Calculated properties

Task: estimate the r2SCAN result for the silver niobium oxide Ag$_{5}$Nb$_{8}$O$_{24}$ (P222).
Answer: energy of formation -2.2 eV per atom

Task: estimate the r2SCAN+rVV10 result for the cesium magnesium hydride Cs$_{2}$Mg$_{25}$H$_{52}$ (I-42m).
Answer: energy of formation -0.3 eV per atom

Q: What does r2SCAN give for LaZn$_{3}$AlTi$_{3}$O$_{12}$ (R-3)?
A: The energy of formation is -2.9 eV per atom.

Q: What does r2SCAN give for intermetallic NiGaSn (P4/nmm)?
A: The energy of formation is -0.2 eV per atom.

Task: estimate the HSE06 result for the titanium vanadium oxide TiV$_{9}$O$_{25}$ (P-1).
Answer: energy of formation -2.3 eV per atom

Q: What does r2SCAN+rVV10 give for the silver aluminum iodide AgAlI$_{4}$ (Pnma)?
A: The energy of formation is -0.6 eV per atom.

Task: estimate the r2SCAN result for LuY3Ti4O14 (R-3m).
Answer: energy of formation -3.6 eV per atom

Task: estimate the r2SCAN+rVV10 result for the thallium calcium cadmium fluoride Tl$_{2}$CaCdF$_{6}$ (P4/mmm).
Answer: energy of formation -2.8 eV per atom